Simulation summary

[DFT-LDA] C4H5N3Se5 in #2: harmonic mean of the directional hole effective masses = 1.164 m0
[HLE16] Al2TeO6 in #162, +3% (11-20) biaxial strain, out-of-plane dimension fixed (remark: doubtful): harmonic mean of the directional hole effective masses = 0.944 m0
[DFT (PBEsol)] LiIn5S4Se4 in #111, +2% axial strain in the [110] direction: harmonic mean of the directional hole effective masses = 0.377 m0, E_strained − E_unstrained = 1.653 meV atom⁻¹, uniaxial stress (tension positive) = 1.113 GPa
[DFT-LDA] cubic potassium hexabromostannate in #225: computed Eg^dir = 0.915 eV
[rVV10] C2H6N10O2 in P-1 (remark: doubtful): harmonic mean of the directional hole effective masses = 3.746 m0
[DFT (PBEsol)] K2TeCl4I2 in I4/mmm: average volume per atom = 33.2 Å3/atom
[PET-OMAD-S (machine-learned potential)] Ti2NbSiGe5 in #5: G_VRH = 92.28 GPa, aggregate Young's modulus Y (VRH) = 224.1 GPa, Poisson's ratio (Voigt–Reuss–Hill average) = 0.214, longitudinal wave velocity of the polycrystalline aggregate = 6.030 km s⁻¹, transverse sound velocity vt of the polycrystalline aggregate = 3.637 km s⁻¹, Debye temperature from elastic wave velocities = 481.9 K
[r2SCAN+rVV10] Sb4S3 in #166: average volume per atom = 26.4 Å3/atom
[r2SCAN meta-GGA] C6H16O14 in #2: harmonic mean of the directional hole effective masses = 1.707 m0
[r2SCAN+SOC] SrMgAg5 in #119, +1% (001) biaxial strain, out-of-plane dimension fixed: computed Eg = 0.00 eV
[DFT (PBEsol)] ordered AuIn0.25Ga0.25Al0.5S2 in #38: average volume per atom = 21.3 Å3/atom
[r2SCAN+rVV10] TaPd3Rh5 in #44 (remark: doubtful: it includes the strain energy of another functional's geometry): heat of formation = -0.24 eV per atom